Calculated properties

Formula	Space group	Case	Theory	Remark	log10 of the vacancy-to-host-atom ratio at which half of the nitrogen is trapped at 100 °C	log10 of the vacancy-to-host-atom ratio at which half of the nitrogen is trapped at 400 °C	log10 of the vacancy-to-host-atom ratio at which half of the nitrogen is trapped at 800 °C
vanadium aluminium carbide	#194	V_C–N complex	RPBE on rescaled r2SCAN geometries	not checked against measurements	-39.3	-22.0	-14.0
Ti₂AlC	#194	V_Ti–N complex	PBEsol on rescaled r2SCAN geometries	not checked against measurements; the lone vacancy reconstructs, with one Al atom moved from its own site to a site of Ti	-3.1	-2.2	-1.8